{"formula": "LaGdCd₆", "sg": "P6̄m2", "xc": "HSE06", "net magnetization [Bohr magnetons per atom]": 0.9}
{"formula": "Co₅In₂Ni", "sg": "Cm", "xc": "HSE12s", "net magnetization [Bohr magnetons per atom]": 1.4}
{"formula": "CsKUBr6", "sg": "F-43m", "xc": "HSE06", "net magnetization [Bohr magnetons per atom]": 0.2}
{"formula": "(100)-oriented LaCoGeN surface", "sg": "P4/nmm", "case": "thickness t = 5.7 Å", "xc": "r2SCAN", "net magnetization [Bohr magnetons per atom]": 0.4}
{"formula": "Ag2RuBr6", "sg": "R-3", "case": "sheet, 1 layer", "xc": "HSE06+D3(BJ)", "net magnetization [Bohr magnetons per atom]": 0.2}
{"formula": "CrPt₅", "sg": "P6̄2m", "xc": "r2SCAN-L", "net magnetization [Bohr magnetons per atom]": 0.5}
{"formula": "FePt4Pd", "sg": "P4/mmm", "case": "(110) surface, 7.7 Å film", "xc": "vdW-DF2", "net magnetization [Bohr magnetons per atom]": 0.7}
{"formula": "(001)-oriented Cu₄MnSe₄ surface", "sg": "I4̄2m", "case": "thickness t = 22.2 Å", "xc": "PBEsol", "net magnetization [Bohr magnetons per atom]": 0.3}
{"formula": "Nb₄CrN₅", "sg": "I4/m", "xc": "HSE06", "net magnetization [Bohr magnetons per atom]": 0.3}
{"formula": "(101)-oriented BaSr₂Fe₂O₆ surface", "sg": "I4/mmm", "case": "thickness t = 3.8 Å", "xc": "LDA", "remark": "not the ground state", "net magnetization [Bohr magnetons per atom]": 0.9}
{"formula": "(100)-oriented PrRh₂Si₂ surface", "sg": "I4/mmm", "case": "thickness t = 4.0 Å", "xc": "PBEsol+U+SOC", "net magnetization [Bohr magnetons per atom]": 0.4}
{"formula": "(101)-oriented Fe₄CoGa surface", "sg": "P4/mmm", "case": "thickness t = 10.8 Å", "xc": "HSE06", "net magnetization [Bohr magnetons per atom]": 2.2}
{"formula": "MnAs2F12", "sg": "P-1", "case": "sheet, 2 layers", "xc": "LDA+U", "net magnetization [Bohr magnetons per atom]": 0.3}
{"formula": "Mn₄Al₃Zn", "sg": "I4/mmm", "xc": "r2SCAN", "net magnetization [Bohr magnetons per atom]": 1.5}
{"formula": "(112̄0)-oriented Cs₂NaMnH₆ surface", "sg": "P3̄m1", "case": "thickness t = 12.4 Å", "xc": "PBEsol", "net magnetization [Bohr magnetons per atom]": 0.2}
{"formula": "GdPdIn", "sg": "P-62m", "case": "(10-10) surface, 19.7 Å film", "xc": "r2SCAN", "net magnetization [Bohr magnetons per atom]": 2.5}
{"formula": "(110)-oriented Ti₂TaMn₃ surface", "sg": "P4/mmm", "case": "thickness t = 6.3 Å", "xc": "WC", "remark": "doubtful", "net magnetization [Bohr magnetons per atom]": 0.6}
{"formula": "CoPdNi₄", "sg": "P4mm", "xc": "LDA", "net magnetization [Bohr magnetons per atom]": 0.7}
{"formula": "GdPdSb", "case": "slab model of the (101̄0) surface, ≈8 Å thick, Pd → Ni substitution at the outermost Pd sites", "xc": "PBEsol", "net magnetization [Bohr magnetons per atom]": 2.3}
{"formula": "ZrMnGe", "sg": "Pnma", "xc": "PBEsol+SOC", "net magnetization [Bohr magnetons per atom]": 0.6}
{"formula": "Fe6PdNi5", "sg": "Cmmm", "case": "(010) surface, 10.6 Å film", "xc": "HSE06", "net magnetization [Bohr magnetons per atom]": 1.9}
{"formula": "CoPt₄", "sg": "I4/m", "xc": "PBEsol", "net magnetization [Bohr magnetons per atom]": 0.6}
{"formula": "Co3Ag2Al", "sg": "C2/m", "case": "(100) surface, 8.1 Å film", "xc": "r2SCAN", "net magnetization [Bohr magnetons per atom]": 0.9}
{"formula": "CaCrO₃", "case": "slab model of the (001) surface, ≈8 Å thick, O → Se substitution at the outermost O sites", "xc": "MVS", "net magnetization [Bohr magnetons per atom]": 0.5}
{"formula": "Heusler FeCo₂In", "sg": "Fm3̄m", "xc": "LDA", "net magnetization [Bohr magnetons per atom]": 1.3}
{"formula": "(010)-oriented HfZrVN₃ surface", "sg": "Imm2", "case": "thickness t = 6.7 Å", "xc": "PBEsol", "net magnetization [Bohr magnetons per atom]": 0.0}
{"formula": "(110)-oriented Pt₄NiAg surface", "sg": "P4/mmm", "case": "thickness t = 5.8 Å", "xc": "r2SCAN", "net magnetization [Bohr magnetons per atom]": 0.3}
{"formula": "EuF3", "sg": "Pnma", "case": "(100) surface, 9.9 Å film", "xc": "PBEsol", "net magnetization [Bohr magnetons per atom]": 1.5}
{"formula": "sigma-Ni2P2O7", "sg": "P21/c", "case": "(010) surface, 9.8 Å film", "xc": "r2SCAN+rVV10", "remark": "not the ground state", "net magnetization [Bohr magnetons per atom]": 0.4}
{"formula": "(100)-oriented MnCo₅Ga₂ surface", "sg": "I4/mmm", "case": "thickness t = 8.0 Å", "xc": "PBEsol", "net magnetization [Bohr magnetons per atom]": 1.2}
{"formula": "(001)-oriented Mn₆Co₅Ni surface", "sg": "Immm", "case": "thickness t = 18.0 Å", "xc": "PBEsol", "net magnetization [Bohr magnetons per atom]": 2.0}
{"formula": "(110)-oriented Cs₂RuCl₆ surface", "sg": "Fm3̄m", "case": "thickness t = 7.2 Å", "xc": "HISS", "net magnetization [Bohr magnetons per atom]": 0.2}